DFT results

[r2SCAN ΔSCF on r2SCAN+rVV10 geometries] zinc-blende ZnS(110), with one H2S for each top Zn, a third of them split into SH and H, surface S atom (bonded to H and Zn; accepting 2 H bonds from S, donating an H bond to S; level with the surface's top heavy atom; one of 2 alike) (remark: its lab check passed, but had no case like this; the surface is metastable, as it has a lower form): S 2p3/2 core-electron binding energy (CEBE) relative to vacuum after calibration to a single measured line = 166.49 eV, S 2p3/2 chemical shift referenced to the substrate's own S 2p3/2 line = 0.12 eV, initial-state part of BE(S 2p3/2) − BE(substrate S 2p3/2) = -0.52 eV, relaxation contribution to the S 2p3/2 chemical shift with respect to the substrate peak = 0.64 eV
[a collision-limit estimate on r2SCAN-D4//PBE0-D3(BJ)] gas-phase reaction [Zn(NCO)2]2 → 2 Zn(NCO)2 (remark: not checked against measurements): log₁₀ of the upper-bound high-pressure-limit rate coefficient in s⁻¹ at 200 °C = 5.7, log₁₀ of the upper-bound high-pressure-limit rate coefficient in s⁻¹ at 300 °C = 8.0, log₁₀ of the upper-bound high-pressure-limit rate coefficient in s⁻¹ at 400 °C = 9.6
[r2SCAN+rVV10] Pca2_1 Hf0.5Zr0.5O2:(La,Al) with 3.12% La and 3.12% Al on the cation sublattice and 1.56% charge-compensating V_O on the O sublattice, stress-free, one quasi-random Hf15Zr15LaAlO63 cell, uniform polarization reversal through the tetragonal structure (remark: not checked against measurements; the tetragonal structure is distorted): polarisation switching barrier = 46.2 meV per formula unit, ΔE(reversed − initial), same dopant site occupancy = 25.6 meV per formula unit, ferroelectric polarization P_s along c, half of the total reversal 2P_s = 47.7 μC cm⁻²
[r2SCAN+rVV10] clean stepped Si(001)-2×1 with rebonded SB steps, reaction H2O(g) → OH* + H* (dissociative adsorption) at two neighbouring rebonded atoms at a step's foot (bare Si and bare Si), 4.73 nm² cell (remark: this method missed its lab check on barriers; the steps were kept buckled, though a level form with spins is lower in some methods): activation barrier relative to the adsorbed state = 0.10 eV, E_TS − E(separated reactants) = -0.85 eV
[r2SCAN+rVV10] one Na atom on free-standing monolayer 1H-MoS2 with two neighbouring empty S columns (remark: not checked against measurements): E_b for penetration through the sheet, from the landing site = 3.82 eV
[optB88-vdW//rev-vdW-DF2] the reaction Mo(OH)Cl4* + H* → MoCl4* + H2O* on Si-terminated Mo3Si(110) (remark: this method puts whole depositions too far uphill): ΔE_rxn (species adsorbed separately) = 0.09 eV
[RPBE ΔSCF on r2SCAN+rVV10 geometries] clean Ru(0001) surface, C atom (bonded to H and 2 C; one of 2 alike) of intact adsorbed aniline, coverage 0.99 per nm² (remark: not checked against measurements): ΔBE(C 1s) vs. C bonded to H and 2 C in C6H5NH2(g) (heavy-neighbor distances 1.39 and 1.39 Å, adsorbate-free surface work function added) = -0.46 eV
[r²SCAN] monoclinic HfO2, diffusion of the Ti_Hf-Vac_Hf complex, path: the lowest for long-range travel along one line, charge -4 (remark: not checked against measurements): E_m = 2.37 eV
[transition-state theory on CCSD(T)//PBE0-D3(BJ) with Lindemann falloff] gas-phase reaction Al(C2H5)2Br → AlH(C2H5)Br + C2H4 (remark: the same calculation in ωB97M-V missed its lab check on main-group rates): common logarithm of the gas-phase rate coefficient in s⁻¹ at 300 °C, N2 pressure 100 Pa = -0.2
[r²SCAN] monoclinic (P21/c) ZrO2 with Gd on 3.12% of cation sites and F on 1.56% of anion sites, stress-free, one quasi-random Zr31GdO63F cell: mean static dielectric constant at fixed strain = 20.0, lowest principal clamped static permittivity ε^S = 16.5, ε_2^S (static, ε_1^S ≤ ε_2^S ≤ ε_3^S, principal values) = 21.0, highest principal component of the static clamped-strain permittivity = 22.4
[ωB97M-V//ωB97X-D3(BJ)] gas-phase dissociation Nb(NtBu)F2⁻ → NbF2 + NtBu⁻ (remark: not checked against measurements): E_diss at 0 K = 6.09 eV
[vdW-DF2] Al(NMe2)3 adsorbed on bare TiN(100), coverage 0.86 per nm², intact (remark: the same calculation in r2SCAN+rVV10 missed its lab check; counts from the monomer, though the vapour can be largely dimers): ΔE_ads (negative means binding) = -2.22 eV
[HSE06+rVV10 on r2SCAN+rVV10 geometries] Ir adatom on freestanding pristine 1H-WSe2 monolayer, biaxially stretched by 6% (remark: the same calculation in r2SCAN+rVV10 missed its lab check): binding energy at the global-minimum site with respect to the free atom, positive if bound = 6.12 eV, E_TS (through-sheet penetration, free atom = 0) = -4.23 eV
[scalar-relativistic PBE0] fluorine–tin neutral-atom pair in isolation, lowest electronic state found, relative to the separate atoms (remark: not checked against measurements): pair potential V(r) at r = 1.1 Å = 43.04 eV, pair potential V(r) at r = 1.2 Å = 23.72 eV, pair potential V(r) at r = 1.3 Å = 11.70 eV, pair potential V(r) at r = 1.4 Å = 4.380 eV, pair potential V(r) at r = 1.5 Å = 0.007 eV, pair potential V(r) at r = 1.6 Å = -2.527 eV
[r2SCAN+rVV10] polar Pca2₁ phase of ZrO2 with 3.12 cat.% Ca and compensating vacancies on 1.56% of O sites, (001) film at 0% biaxial strain, one quasi-random Zr31CaO63 cell, uniform polarization reversal with the polar and spacer layers swapping roles (remark: not checked against measurements): polarisation switching barrier = 41.9 meV per formula unit, ΔE(reversed − initial), same dopant site occupancy = 18.2 meV per formula unit, ferroelectric polarization P_s along c, half of the total reversal 2P_s = 49.1 μC cm⁻²
[CCSD(T)//ωB97X-D3(BJ)] the gas-phase dissociation Zr(NH2)(NMe2) → Zr(NMe2) + NH2 (remark: not checked against measurements; a ground state's spin is unsure): BDE at 0 K = 4.20 eV
[HSE06 (relaxed in HSE06)] interstitial H in amorphous In-Ga-Zn oxide (In:Ga:Zn = 4:2:3), mean over sites (remark: a learned potential made the glass; not checked against measurements; in r2SCAN it would probably ionise first at some sites): lowest elementary-step migration energy of metal-bound H to another metal, charge -1 = 0.78 eV
[r²SCAN] CoSi2 (Fm-3m, No. 225), shear displacement by [100] across the (001) plane, between atomic planes 1.30 Å apart, under 2% tensile biaxial strain in the plane: magnitude of the slip vector = 5.422 Å
[r²SCAN] Ru_Al substitutional defect at the (112) symmetric [1-10]-tilt grain boundary in θ-CuAl2, most stable site, one solute atom per 0.83 nm² (remark: a lower, rearranged form isn't counted): minimum Ru-Al distance from the solute = 2.52 Å, minimum Ru-Cu distance from the solute = 2.61 Å, net Bader charge of the Ru solute = -3.58 e, Ru solute Voronoi volume = 13.1 Å^3
[r²SCAN] TiSi2 (Fddd, No. 70), Fe at the Si position, rich limits set by the pure elements or spontaneous vacancies, ignoring other compounds (remark: not checked against measurements): defect formation energy of dissolved Fe, Ti-rich chemical potentials, bulk Fe reference = 0.69 eV, defect formation energy of dissolved Fe, Si-rich chemical potentials, bulk Fe reference = 1.49 eV
[r²SCAN] amorphous indium gallium zinc oxide with an atomic ratio of In:Ga:Zn = 2:1:3, In atom (neighbours O at 2.15, 2.17, 2.20 and 2.23 Å; nearest metal Zn at 3.13 Å; 2.0 Å from the defect) with the most spin in its sphere at an O vacancy holding one H (charge 0; as H on metal; the missing O was bonded to 2 In and 2 Zn; nearest metals Zn at 1.9 Å, In at 2.0 Å, Zn at 2.0 Å, In at 2.5 Å and In at 3.5 Å) (remark: a learned potential made the glass; it may ionize in a larger cell; this form is never the stable one in HSE06): s-like net spin within the atom's PAW radius = 0.158 electrons, p-projected spin density integrated over the atomic PAW sphere = 0.063 electrons, d-projected spin population within the atomic PAW sphere = 0.003 electrons
[HSE06 ΔSCF on r2SCAN+rVV10 geometries] gaseous pentakis(dimethylamido)tantalum (Ta(NMe2)5), N atom (bonded to 2 C and Ta; N-C 1.45 Å, N-Ta 1.98 Å), isolated molecule (remark: its lab check passed, but lacked some of these elements): N 1s core-electron binding energy (CEBE) relative to vacuum after calibration to a single measured line = 403.38 eV, E_B(N 1s) − E_B(N 1s of N bonded to 3 H in gas-phase NH3) = -2.14 eV
[r²SCAN] TaC (Fm-3m, No. 225), Ag diffusion via vacancies, on Ta's site, paired with a vacancy of Ta (remark: not checked against measurements): E_b(solute–vacancy), with E_b > 0 for attraction = -0.11 eV
[ωB97M-V//ωB97X-D3(BJ)] gaseous SiMe2(StBu), name: (tert-butanethiolato)dimethylsilicon (remark: not checked against measurements): EA (adiabatic) = 1.49 eV
[PBEsol ΔSCF on r2SCAN+rVV10 geometries] clean Mo(110) surface, surface Mo atom (bonded to 10 Mo, and to Cl of the adsorbate; 0.1 Å above the adsorbate-free surface's top heavy atom; one of 4 alike) beside intact adsorbed TaCl5, coverage 0.89 per nm² (remark: its lab check passed, but had no case like this; at best metastable, as a reacted form is lower): Mo 3d5/2 binding energy (referenced to the Fermi level, calibrated to one measured line) = 227.74 eV, Mo 3d5/2 chemical shift referenced to the substrate's own Mo 3d5/2 line = -0.15 eV
[r²SCAN] Mn at the Σ9 (111)/(-1-15)[1-10] asymmetric tilt grain boundary in fcc Cu, substituting for Cu 1.4 Å from the boundary plane, one solute atom per 1.00 nm² (remark: this method missed its lab check): E_seg vs. substitutional solute in bulk Cu (E_seg < 0: segregation favored) = -0.15 eV
[ωB97M-V//ωB97X-D3(BJ)] reaction MoH2F4(g) + e⁻ → MoHF4⁺(g, rearranged) + H⁻(g) + e⁻ (remark: not checked against measurements; spin-contaminated; lacks the spin-orbit correction): thermochemical onset at 0 K = 9.97 eV
[HSE06-D3(BJ)//r2SCAN+rVV10 with a ωB97M-V cluster correction] Si0.5Ge0.5(100), with OH on each dimer's Si and H on its Ge, on alternate sides of the row, reaction O-H* + MoO2Cl2 → O-MoO2Cl* + HCl (first ligand exchange), 1.22 nm² cell (remark: not checked against measurements; one random arrangement of the alloy): precursor-state adsorption energy before reaction (negative = bound) = -1.04 eV, E(separated products) − E(separated reactants) = -0.64 eV, energy of reaction from isolated reactants to adsorbed products, before any product desorbs = -1.06 eV, energy needed to release the adsorbed product into the gas phase = 0.42 eV
[r2SCAN with semicore states] amorphous indium gallium zinc oxide with an atomic ratio of In:Ga:Zn = 2:2:1, Ga atom (bonded to 4 O at 1.83 to 1.92 Å), defect-free, quenched sample 7 (remark: such values missed their lab check; a learned potential made the glass): nuclear quadrupole coupling constant C_Q of ⁷¹Ga = 28.0 MHz
[HISS] F on O's site in amorphous In-Zn oxide (In:Zn = 1:2), at an O site originally bonded to Zn at 1.88 Å, Zn at 1.92 Å, Zn at 1.94 Å, Zn at 2.12 Å (remark: a learned potential made the glass; not checked against measurements; one site in one model): (-1/+1) thermodynamic transition level below the conduction band edge = -1.04 eV
[r²SCAN] B-doped wurtzite GaN with B on 8.33% of cation sites, (0001) film at +2% biaxial strain, one quasi-random Ga44B4N48 cell (remark: not checked against measurements): piezoelectrically stiffened longitudinal sound velocity along the c axis = 8.10 km s⁻¹
[HSE] wurtzite ZnO (P63mc), Ni on Zn's site, in its lowest form at each charge (remark: not checked against measurements): formation energy change ΔE_form at the VBM for defect charge +1 and a -1.5% hydrostatic change in cell volume = 3 meV, formation energy change ΔE_form at the VBM for defect charge +1 and a +1.5% hydrostatic change in cell volume = -3 meV, change in defect formation energy at -2% biaxial strain in the (001) plane for charge state +1, with the Fermi level at the VBM = 30 meV, change in defect formation energy at +2% biaxial strain in the (001) plane for charge state +1, with the Fermi level at the VBM = -33 meV, formation energy at -1% strain under [100] uniaxial stress relative to the unstrained crystal, charge state +1, energetically most favourable orientation, Fermi level at the valence band maximum = 22 meV, formation energy at +1% strain under [100] uniaxial stress relative to the unstrained crystal, charge state +1, energetically most favourable orientation, Fermi level at the valence band maximum = 12 meV